{"formula": "monoclinic CaC2O4", "sg": "#12", "xc": "r2SCAN shifted to the HSE06 gap", "RI at 589 nm (along b)": 1.44, "n at 589 nm along the indicatrix axis 3° from the crystallographic c axis": 1.53, "RI at 589 nm (almost normal to the bc plane)": 1.62}
{"formula": "K2ScHCl6", "sg": "C2/m", "xc": "r2SCAN+rVV10 shifted to the HSE06 gap", "n_∞": 1.71, "high-frequency relative permittivity": 2.92, "refractive index at 589 nm": 1.74, "long-wavelength Δn": 0.129, "double refraction for 589 nm light": 0.141, "V_d": 36}
{"formula": "orthorhombic Zr2Ti3In3", "sg": "#71", "xc": "r2SCAN", "elastic shear modulus [GPa]": 48.8, "tensile modulus [GPa]": 125, "Poisson's ratio (μ)": 0.29, "density [g/cc]": 6.83, "bulk modulus under hydrostatic loading [GPa]": 97.1, "A^U": 1.4}
{"formula": "Sc3Pd5Zn", "sg": "P63/mcm", "xc": "r2SCAN", "heat of formation [eV atom⁻¹]": -0.8}